Computed values

Mg6In5Sn (space group Immm), (011) surface, ending in Mg over Sn and, on the other side, ending in In over Mg, In, Mg, In, Mg, In, Mg and In
functional: r2SCAN
mean surface energy: 0.70 J/m²
mean tensile surface stress averaged over directions: 0.7 N/m

Zr4ON (space group I41md, tetragonal), (101) slab, outermost layer Zr, subsurface Zr2O, Zr and N and, on the other side, outermost layer O, subsurface Zr
functional: r2SCAN
mean surface energy: 1.67 J/m²
mean tensile surface stress averaged over directions: 1.5 N/m

Ba8As5Se (space group I-4), (101) surface, ending in As over Ba and Se and, on the other side, ending in Ba over As, 2 Ba, As, Ba, As, Ba and As
functional: r2SCAN+rVV10
mean surface energy: 0.75 J/m²
mean tensile surface stress averaged over directions: -0.3 N/m

tetragonal arsenic(V) oxide, (110) slab, outermost layer 2 O (out of AsO2), subsurface As (out of AsO2) and 2 O
functional: r2SCAN
mean surface energy: 1.12 J/m²
mean tensile surface stress averaged over directions: -0.7 N/m

CaLaBi6 (space group P4/mmm), (100) surface, ending in half a plane of Bi over CaLaBi2
functional: r2SCAN+rVV10
mean surface energy: 0.68 J/m²
mean tensile surface stress averaged over directions: 1.3 N/m

Zn3AuIr2 (space group Cmmm, orthorhombic), (110) slab, outermost layer Zn, subsurface Ir, Zn and Ir and, on the other side, outermost layer Au, subsurface Zn
functional: r2SCAN
mean surface energy: 1.78 J/m²
mean tensile surface stress averaged over directions: 2.7 N/m

double perovskite ReCaSr2O6, (001) slab, outermost layer O, subsurface 2 Sr and, on the other side, outermost layer O, subsurface O and CaRe
functional: r2SCAN
mean surface energy: 1.04 J/m²
mean tensile surface stress averaged over directions: 0.2 N/m

Sn2Au7Rb4 (space group R-3m, rhombohedral), (10-11) slab, outermost layer RbAu, subsurface 2 Au and, on the other side, outermost layer Au, subsurface RbAu
functional: r2SCAN
mean surface energy: 0.45 J/m²
mean tensile surface stress averaged over directions: 0.1 N/m

Au3CuSc2 (space group P4mm, tetragonal), (100) slab, outermost layer ScCuAu, subsurface ScAu2 and, on the other side, outermost layer ScAu2, subsurface ScCuAu
functional: r2SCAN
mean surface energy: 1.74 J/m²
mean tensile surface stress averaged over directions: 0.7 N/m

B3 beryllium selenide, (211) slab, outermost layer a half layer of BeSe, subsurface BeSe
functional: r2SCAN
mean surface energy: 0.89 J/m²
filled surface states above valence top: 1.16 eV
empty surface states below conduction bottom: 0.53 eV
mean tensile surface stress averaged over directions: 0.0 N/m

LaNiRuB2 (space group I-4m2), (001) surface, ending in B over NiRu and, on the other side, ending in La over B
functional: r2SCAN
mean surface energy: 1.60 J/m²
mean tensile surface stress averaged over directions: -0.2 N/m

Ti8N5 (space group P-4m2, tetragonal), (100) slab, outermost layer Ti4N2, subsurface Ti4N3 and, on the other side, outermost layer Ti4N3, subsurface Ti4N2
functional: r2SCAN
mean surface energy: 1.80 J/m²
mean tensile surface stress averaged over directions: 3.9 N/m

Ca5Ni15B4 (space group P63/mmc), (10-11) surface, ending in 3 Ni over Ca and, on the other side, ending in Ca over CaNi and B
functional: r2SCAN
mean surface energy: 1.77 J/m²
mean tensile surface stress averaged over directions: 1.5 N/m

half-Heusler SnAuMg (space group F-43m, cubic), (100) slab, outermost layer Au, subsurface MgSn and, on the other side, outermost layer MgSn, subsurface Au
functional: r2SCAN
mean surface energy: 1.08 J/m²
mean tensile surface stress averaged over directions: 0.2 N/m

Ca8Ga2Al (space group C2/m), (100) surface, ending in half a plane of Ca over Ca and Al and, on the other side, ending in half a plane of Ca over Ca and Ga
functional: r2SCAN
mean surface energy: 0.66 J/m²
mean tensile surface stress averaged over directions: 0.7 N/m

AsTeSe4 (space group C2/m), (201) surface, ending in half a plane of Se over As and, on the other side, ending in half a plane of Se over Se and Te
functional: r2SCAN+rVV10
mean surface energy: 0.27 J/m²
mean tensile surface stress averaged over directions: -1.2 N/m